Within r²SCAN with semicore states, an O atom (bonded to 2 In and 1 Ga at 1.88 to 2.19 Å) in amorphous indium gallium zinc oxide with an atomic ratio of In:Ga:Zn = 2:2:1 (defect-free quenched configuration #6) (remark: such values missed their lab check; a learned potential made the glass) is found to have a quadrupole coupling C_Q of ¹⁷O of 4.74 MHz. Within r2SCAN, an O atom (bonded to 1 In and 2 Ga; 3.00 Å from the defect) at an O vacancy holding one H (charge +1; as H on metal; the missing O was bonded to 2 In and 1 Ga; nearest metals Ga at 1.9 Å, In at 2.1 Å, In at 2.7 Å, In at 3.5 Å and In at 3.6 Å) in amorphous InGaZnO4 (remark: such values missed their lab check; a learned potential made the glass) is found to have a quadrupole coupling C_Q of ¹⁷O of 4.75 MHz and a field-gradient asymmetry η of 0.15. Within HSE06 on r²SCAN geometries, an O atom (bonded to 4 In; 2.82 Å from the defect) at interstitial H (charge -1; as H on metal; nearest metals In at 1.9 Å, In at 2.3 Å, In at 2.9 Å, Ga at 3.1 Å and Ga at 3.4 Å) in amorphous indium gallium zinc oxide with an atomic ratio of In:Ga:Zn = 10:1:1 (remark: such values missed their lab check; a learned potential made the glass; usually not the lowest form at this charge) is found to have a quadrupole coupling C_Q of ¹⁷O of 2.38 MHz. An O atom (bonded to 3 Ga; 2.81 Å from the defect) at an O vacancy (charge 0; the missing O was bonded to 2 Ga; nearest metals Ga at 1.3 Å, Ga at 1.6 Å, Ga at 3.0 Å, Ga at 3.5 Å and Ga at 3.7 Å) in amorphous-phase Ga2O3 was studied in r2SCAN (remark: such values missed their lab check; a learned potential made the glass; includes a lasting rearrangement of the glass), where its quadrupole coupling C_Q of ¹⁷O equals 5.61 MHz and its field-gradient asymmetry η equals 0.65. Within r2SCAN, an O atom (bonded to 1 In, 2 Ga and 1 Zn at 1.84 to 2.36 Å) in amorphous In-Ga-Zn oxide (In:Ga:Zn = 4:2:3) (defect-free, quenched sample 1) (remark: such values missed their lab check; a learned potential made the glass; the sign means little, as η is near 1) is found to have a quadrupole coupling C_Q of ¹⁷O of 3.47 MHz and a field-gradient asymmetry η of 0.92. Within r2SCAN, an O atom (bonded to 2 In, 1 Ga and 1 Zn; 2.85 Å from the defect) at interstitial H (charge -1; as H on metal; nearest metals Zn at 1.7 Å, In at 2.0 Å, In at 2.6 Å, Zn at 3.0 Å and Ga at 3.1 Å) in amorphous indium gallium zinc oxide with an atomic ratio of In:Ga:Zn = 5:1:6 (remark: such values missed their lab check; a learned potential made the glass; usually not the lowest form at this charge) is found to have a quadrupole coupling C_Q of ¹⁷O of -2.72 MHz and a field-gradient asymmetry η of 0.56. Within HSE06 on r²SCAN geometries, an O atom (neighbours Zn at 1.89 Å (which has 4 O), In at 2.06 Å (5 O), In at 2.14 Å (5 O), In at 2.52 Å (6 O); 3.4 Å from the defect) at an O vacancy (charge 0; the missing O was bonded to 2 In, 1 Ga and 1 Zn; nearest metals In at 1.5 Å, In at 1.7 Å, Ga at 2.3 Å, Zn at 2.9 Å and Ga at 3.4 Å) in amorphous indium gallium zinc oxide with an atomic ratio of In:Ga:Zn = 3:1:2 (remark: such values missed their lab check; a learned potential made the glass; includes a lasting rearrangement of the glass; the sign means little, as η is near 1) is found to have a quadrupole coupling C_Q of ¹⁷O of -2.44 MHz and a field-gradient asymmetry η of 0.94. Within LAK on r²SCAN geometries, an O atom (bonded to 1 In, 2 Ga and 1 Zn; 3.44 Å from the defect) at an O vacancy holding one H (charge -1; as H on metal; the missing O was bonded to 1 Ga and 2 Zn; nearest metals Zn at 1.6 Å, Ga at 1.6 Å, Zn at 2.2 Å, Zn at 2.6 Å and In at 3.3 Å) in amorphous indium gallium zinc oxide with an atomic ratio of In:Ga:Zn = 2:1:1 (remark: such values missed their lab check; a learned potential made the glass; the structure isn't a minimum in HSE06; it may ionize in a larger cell; metals trap two of the electrons, and in HSE06 such forms are almost never as stable as charge +1; the sign means little, as η is near 1) is found to have a quadrupole coupling C_Q of ¹⁷O of 3.66 MHz. An O atom (bonded to 1 Ga and 3 Zn; 3.02 Å from the defect) at interstitial H (charge -1; as H on metal; nearest metals Zn at 1.6 Å, Zn at 1.6 Å, In at 2.7 Å, Zn at 3.1 Å and Zn at 3.2 Å) in amorphous In-Ga-Zn oxide (In:Ga:Zn = 1:3:6) was studied in LAK on r²SCAN geometries (remark: such values missed their lab check; a learned potential made the glass; usually not the lowest form at this charge; includes a lasting rearrangement of the glass), where its quadrupole coupling C_Q of ¹⁷O equals 3.07 MHz. An O atom (bonded to 2 Ga and 1 Zn; 2.65 Å from the defect) at an O vacancy (charge +2; the missing O was bonded to 2 Ga and 1 Zn; nearest metals Zn at 1.9 Å, Ga at 2.2 Å, Zn at 2.5 Å, Zn at 2.6 Å and Ga at 2.9 Å) in amorphous indium gallium zinc oxide with an atomic ratio of In:Ga:Zn = 1:1:2 was studied in HSE06 on r²SCAN geometries (remark: such values missed their lab check; a learned potential made the glass; includes a lasting rearrangement of the glass), where its quadrupole coupling C_Q of ¹⁷O equals 4.86 MHz. Within r2SCAN, an O atom (bonded to 2 In and 1 Ga at 1.83 to 2.15 Å) in amorphous indium gallium zinc oxide with an atomic ratio of In:Ga:Zn = 3:1:1 (defect-free quenched configuration #4) (remark: such values missed their lab check; a learned potential made the glass) is found to have a quadrupole coupling C_Q of ¹⁷O of 4.82 MHz and a field-gradient asymmetry η of 0.79. An O atom (bonded to 1 In, 1 Ga and 2 Zn; 2.01 Å from the defect) at interstitial H (charge +1; as a hydroxyl; nearest metals Zn at 2.4 Å, Zn at 2.5 Å, In at 2.6 Å, Ga at 2.6 Å and In at 2.7 Å) in amorphous indium gallium zinc oxide with an atomic ratio of In:Ga:Zn = 1:3:2 was studied in r2SCAN (remark: such values missed their lab check; a learned potential made the glass), where its quadrupole coupling C_Q of ¹⁷O equals 2.60 MHz and its field-gradient asymmetry η equals 0.32. An O atom (bonded to 3 In and 1 Zn; 3.93 Å from the defect) at an O vacancy holding two H (charge 0; as two H on metals; the missing O was bonded to 2 In and 1 Zn; nearest metals In at 2.1 Å, In at 2.1 Å, Zn at 2.2 Å, In at 3.2 Å and Zn at 3.2 Å) in amorphous indium gallium zinc oxide with an atomic ratio of In:Ga:Zn = 5:1:3 was studied in HSE06 on r²SCAN geometries (remark: such values missed their lab check; a learned potential made the glass), where its quadrupole coupling C_Q of ¹⁷O equals 1.28 MHz. Within HSE06 on r²SCAN geometries, an O atom (bonded to 3 In; 3.07 Å from the defect) at an O vacancy holding one H (charge +1; as H on metal; the missing O was bonded to 1 In and 2 Ga; nearest metals Ga at 1.9 Å, In at 2.0 Å, Ga at 2.9 Å, In at 3.1 Å and Zn at 3.3 Å) in amorphous indium gallium zinc oxide with an atomic ratio of In:Ga:Zn = 1:2:1 (remark: such values missed their lab check; a learned potential made the glass; includes a lasting rearrangement of the glass) is found to have a quadrupole coupling C_Q of ¹⁷O of 6.22 MHz.